transition-state theory on rev-vdW-DF2//r2SCAN+rVV10 gives the reaction Ru(tmm)(CO)3 → Ru(CO)3* + tmm* (Ru(tmm)(CO)3 = tricarbonyl(trimethylenemethane)ruthenium) at a full inhibitor layer of isopropanol (bound by iPrOH → C3H7O* + ½ H2; 3.4 per nm²), less one molecule per cell, on bare Cu(111) (1.48 nm² cell, gas at 10 Pa) (remark: not checked against measurements; from a constrained structure, not a true saddle; the inhibitors move aside, over an unknown barrier; the top may be a constrained point on the way into the layer; with estimated vibrations) a decadic logarithm of the rate coefficient in s⁻¹ for reaction out of the adsorbed state at 250 °C of 10.5, a log10 of the backward rate constant (s⁻¹) at 250 °C of 7.3 and a log10 of forward reaction events per site per second at 250 °C, disregarding the reverse reaction of -5.0.
transition-state theory on r2SCAN+rVV10 gives the reaction O-[C3H9Si]* + HfCl4 → O-HfCl3* + [C3H9Si]Cl at a full inhibitor layer of (dimethylamino)trimethylsilane (bound by SiMe3(NMe2) + H* → SiC3H9* + C2H7N; 3.1 per nm²), less one molecule per cell, on hydroxylated (-111) surface of monoclinic HfO2 with terminal and bridging OH coverages of 2.3 and 2.3 nm⁻², respectively (A = 1.31 nm², P = 10 Pa) (remark: not checked against measurements; the reference layer relaxed to a lower form; with estimated vibrations) a log10 of the net turnover frequency in s⁻¹ at 150 °C, neglecting competing reactions of -4.7, a log10 of the net turnover frequency in s⁻¹ at 250 °C, neglecting competing reactions of -1.3 and a log10 of the net turnover frequency in s⁻¹ at 350 °C, neglecting competing reactions of 1.0.
optB88-vdW//r2SCAN+rVV10 predicts that the reaction Mo(PhEt)2 → C16H19Mo* + H* (by C-H scission, on the surface's metal atoms; Mo(PhEt)2 = bis(ethylbenzene)molybdenum) on pristine cubic TaN(100), distorted (1.54 nm² supercell) (remark: not checked against measurements; a structure isn't fully relaxed; its electronic state is in doubt; the ideal slab's distortion is peculiar to this cell) has an E(adsorbed products) − E(separated reactants) of -2.54 eV.
HSE06-D3(BJ)//r2SCAN+rVV10 predicts that the reaction Ru(PhEt)* + H2 → RuH(PhEt)* + H* (with that H on an atom that held the fragment) on amorphous MoO3 with 4.1 OH per nm² (a model of molybdenum's native oxide), carrying the product of Ru(PhEt)(Et-chd) → Ru(PhEt)* + Et-chd (1.46 nm² cell) (remark: not checked against measurements; a lower path may exist; from a constrained structure, not a true saddle; one patch of a glass that a learned potential made; the precursor's own reaction is doubtful) has a transition-state energy relative to the separated reactants of 0.30 eV.
ωB97M-V//r2SCAN+rVV10 gives the reaction Cl* + RuO4 → RuO4Cl* (bound by one of its O in the place of that Cl) on Cl-terminated α-cristobalite SiO2(101) (4.9 Cl/nm²) (1.63 nm² supercell) (remark: not checked against measurements; its electronic state is in doubt) an E(adsorbed products) − E(separated reactants) of 0.39 eV.
RPBE//r2SCAN+rVV10 gives the reaction C4H11O3Si* + H2 → Si(nBu)(OH)3 + H* at a full inhibitor layer of butyltrihydroxysilane (bound by Si(nBu)(OH)3 → SiC4H11O3* + ½ H2; 5.6 per nm²) on clean TiN(100) surface (1.78 nm² supercell) (remark: r2SCAN+rVV10 missed its lab check on layers' densities and losses; a higher saddle may lie on the way) an ETS − EIS, with the adsorbed state as initial state (IS) of 3.08 eV and a transition-state energy relative to the separated reactants of 3.08 eV.
transition-state theory on r2SCAN+rVV10 predicts that the reaction [C2H5O]* + Mo(cht)(CO)3 → [C2H5O]Mo(cht)(CO)2* + CO (Mo(cht)(CO)3 = tricarbonyl(cycloheptatriene)molybdenum) at a full inhibitor layer of ethanol (bound by EtOH → C2H5O* + ½ H2; 6.7 per nm²), less one molecule per cell, on W (110), bare (A = 1.48 nm², P = 10 Pa) (remark: not checked against measurements; a spectator ligand has slipped on or left its metal; from a constrained structure, not a true saddle; other bonds change too; the reference layer relaxed to a lower form; the separated products may be too high; the top is only an upper limit; the top may be a constrained point on the way into the layer; with estimated vibrations) has a log10 of the net turnover frequency in s⁻¹ at 150 °C, neglecting competing reactions of -14.8, a log10 of the net turnover frequency in s⁻¹ at 250 °C, neglecting competing reactions of -12.8 and a log10 of the net turnover frequency in s⁻¹ at 350 °C, neglecting competing reactions of -11.4.
r2SCAN+rVV10 gives HfCl4 adsorbed on a full inhibitor layer of aniline (bound by aniline → C6H6N* + H*; 3.6 per nm²), less one molecule per cell, on clean CoSi2(111) terminated by a Si-Co-Si trilayer (1.10 nm² supercell) a d_min(Hf_molecule–Si_surface) of 3.22 Å, a d_min(Cl_molecule–Si_surface) of 2.30 Å, a nearest-neighbour distance from the molecule's Hf to inhibitor N of 2.34 Å, a precursor Hf height above the top non-hydrogen atom of the undisturbed layer of -2.3 Å and a Q_Bader(adsorbate) of -0.32 e.
ωB97M-V//r2SCAN+rVV10 gives the reaction Si-H* + SiH3Cl → Si-SiH3* + HCl on H-covered Si0.5Ge0.5(100)-(2×1) in which both atoms of every dimer carry one H each (1.22 nm² supercell) (remark: not checked against measurements; one random arrangement of the alloy) an E(adsorbed products) − E(separated reactants) of 0.51 eV, a net reaction energy with reactants and products at infinite separation of 0.65 eV and a desorption energy of the gaseous by-product of 0.14 eV.
r2SCAN+rVV10 gives the reaction MoO2Cl2 → MoOCl2* + O* on Mo(110) surface covered by half a monolayer of oxygen on triply coordinated sites in a (2×1) pattern (1.12 nm² supercell) (remark: not checked against measurements) an E(adsorbed products) − E(separated reactants) of -2.68 eV.
transition-state theory on optB88-vdW//r2SCAN+rVV10 predicts that the reaction C8H20NSi* → CH2* + C7H18NSi* at a full inhibitor layer of butyl(dimethylamino)dimethylsilane (bound by SiMe2(nBu)(NMe2) → SiC8H20N* + ½ H2; 1.9 per nm²) on Ru (0001), bare (1.57 nm² supercell) (remark: r2SCAN+rVV10 missed its lab check on layers' densities and losses; with estimated vibrations) has a forward activation energy from the Arrhenius equation at 250 °C of 0.32 eV, a log10[k₊ (s⁻¹)] for the forward reaction at 250 °C of 9.6 and a log10 of forward reaction events per site per second at 250 °C, disregarding the reverse reaction of 9.6.
transition-state theory on r2SCAN+rVV10 (no better than guessing on published processes) predicts that the initial uptake of Ge2H6 with no inhibitor on unpassivated Ge(100) with a p(2×2) asymmetric-dimer structure compared to a-SiO2 with 4.1 OH sites per square nanometer (precursor pressure of 10 Pa) (remark: this method missed its lab check on sticking probabilities; first steps on ideal surfaces, not a film's selectivity; one patch of a glass that a learned potential made; the slab has a lower form; this approach missed its lab check on selectivity; uptake on bare Ge is rough) has a Δlog₁₀(uptake rate) at 400 °C (bare Ge minus SiO2) of 9.5 and a Δlog₁₀(uptake rate) at 500 °C (bare Ge minus SiO2) of 8.2.
transition-state theory on r2SCAN+rVV10 predicts that the reaction C3H9OSi* + H2O → C3H10OSi + OH* at a full inhibitor layer of (dimethylamino)trimethylsilane (bound by SiMe3(NMe2) + H* → SiC3H9* + C2H7N; 2.8 per nm²) on wurtzite-structure (B4) CoO(0001) with 5.7 bridging OH per nm², standing in for the native oxide of cobalt (A = 1.40 nm², P = 10 Pa) (remark: this method missed its lab check on layers' densities and losses; a higher saddle may lie on the way; includes a rearrangement of the surface; the saddle may be that of another motion; the top comes before the co-reactant splits) has an Arrhenius Ea of the reaction from the adsorbed state at 250 °C of 0.74 eV, a log10 A (s⁻¹), reaction from the adsorbed state, 250 °C of 12.8 and a decadic logarithm of the rate coefficient in s⁻¹ for reaction out of the adsorbed state at 250 °C of 5.6.
r2SCAN+rVV10 gives the reaction O-[C5H10F3Si]* + MoCl5 → O-MoCl4* + [C5H10F3Si]Cl at a full inhibitor layer of (dimethylamino)dimethyl(3,3,3-trifluoropropyl)silane (bound by SiMe2(C2H4CF3)(NMe2) + H* → SiC5H10F3* + C2H7N; 1.8 per nm²) on a-Al2O3 (7.2 OH/nm²) (1.11 nm² supercell) (remark: not checked against measurements; a higher saddle may lie on the way; an unconfirmed saddle; one patch of a glass that a learned potential made; other bonds change too; the slab has a lower form) a transition-state energy relative to the separated reactants of 0.44 eV and an ETS − EIS, with the adsorbed state as initial state (IS) of 1.30 eV.
rev-vdW-DF2//r2SCAN+rVV10 predicts that H2 adsorbed on Si(100)-(2×1), with one H on each dimer atom, carrying the product of Mo(C6H6)2 → Mo(C6H6)* + C6H6 (1.18 nm² supercell) (remark: not checked against measurements; a bond of the adsorbed molecule is much longer than in the gas; the precursor's own reaction is doubtful) has an adsorption energy of the intact molecule, negative when bound of -0.69 eV.
rev-vdW-DF2//r2SCAN+rVV10 gives the reaction [C4H7O]* + Hf(NMe2)4 → NMe2* + [C4H7O]Hf(NMe2)3* (Hf(NMe2)4 = tetrakis(dimethylamido)hafnium) at a full inhibitor layer of butanal (bound by butanal → C4H7O* + ½ H2; 5.4 per nm²), less one molecule per cell, on Pt (111), bare (1.67 nm² supercell) (remark: not checked against measurements; from a constrained structure, not a true saddle; the reference layer relaxed to a lower form) a transition-state energy relative to the separated reactants of 1.10 eV and an ETS − EIS, with the adsorbed state as initial state (IS) of 1.64 eV.
optB88-vdW//r2SCAN+rVV10 gives the reaction [C8H18O3P]* + Ru(tmm)(CO)3 → [C8H18O3P]Ru(tmm)(CO)2* + CO (Ru(tmm)(CO)3 = tricarbonyl(trimethylenemethane)ruthenium) at a full inhibitor layer of octylphosphonic acid (bound by OctPO3H2 + NH2* → PC8H18O3* + NH3; 4.3 per nm²), less one molecule per cell, on amorphous Si3N4 with 4.3 NH2 and 4.3 NH per nm² (1.16 nm² cell) (remark: not checked against measurements; a lower path may exist; a structure isn't fully relaxed; energies may be too low, as the slab itself rearranged; from a constrained structure, not a true saddle; its edge-sharing tetrahedra may be unusually reactive; one patch of a glass that a learned potential made; the reference layer relaxed to a lower form; the slab has a lower form) a transition-state energy relative to the separated reactants of 4.31 eV and an ETS − EIS, with the adsorbed state as initial state (IS) of 5.25 eV.